Computed values

Within r2SCAN, PdSnS₂ (R3̄m) is found to have an enthalpy of formation of -0.33 eV atom⁻¹.
ScZrCu₆ (P4/mmm) was studied in vdW-DF3-opt1 (remark: doubtful: it includes the strain energy of another functional's geometry), where its enthalpy of formation equals 0.03 eV atom⁻¹.
Within optPBE-vdW, Si₁₁C (P3m1) is found to have an enthalpy of formation of 0.17 eV atom⁻¹.
IrPt₅Ni₃ (P31m) was studied in HSE06, where its enthalpy of formation equals -0.30 eV atom⁻¹.
Within rVV10, Hf2Br5Cl (Amm2) is found to have an enthalpy of formation of -1.61 eV atom⁻¹.
PdFe8 (I4/mmm) was studied in vdW-DF2, where its enthalpy of formation equals 0.03 eV atom⁻¹.
Ga3PAsSb (Imm2) was studied in PBEsol, where its enthalpy of formation equals -0.23 eV atom⁻¹.
V3ReW2P6 (P-31m) was studied in r2SCAN, where its enthalpy of formation equals -0.64 eV atom⁻¹.